[DFT-r2SCAN] rock-salt ZnS (remark: doubtful: it includes the strain energy of another functional's geometry): total energy per atom referenced to the zinc-blende (B3) structure = 325.6 meV atom⁻¹
[DFT-PBE] HgS [P3121, No. 152] (remark: doubtful: it includes the strain energy of another functional's geometry): total energy per atom referenced to the zinc-blende (B3) structure = 173.2 meV atom⁻¹
[r²SCAN+rVV10] ZnSe [Fm-3m, No. 225] (remark: doubtful: it includes the strain energy of another functional's geometry): total energy per atom referenced to the zinc-blende (B3) structure = 288.2 meV atom⁻¹
[DFT-PBE] moissanite-6H (SiC): total energy per atom referenced to the zinc-blende (B3) structure = -0.59 meV atom⁻¹
[PET-OMAD-S (machine-learned potential)] rock-salt ZnTe [Fm-3m, No. 225]: total energy per atom referenced to the zinc-blende (B3) structure = 234.4 meV atom⁻¹